formula	system	functional	remark	Bader charge on Zn at the site of attack [e]	Bader effective charge of the departing O atom [e]	Bader charge of the molecule-derived O [e]	Bader effective charge of the H atom that undergoes transfer [e]
InGaZnO4 in non-crystalline form	reaction Zn-O + H2O → Zn-OH + H-O of one molecule with one Zn-O bond, at one 1.89 Å bond picked as typical, with the attacked Zn bonded to 4 O, and the leaving O to 2 Ga and 1 Zn at angles of 114° and 128° to the bond, in the product	r2SCAN+rVV10	a learned potential made the glass; other bonds change too; the attacked bond doesn't fully break	1.33	-1.32	-1.30	0.65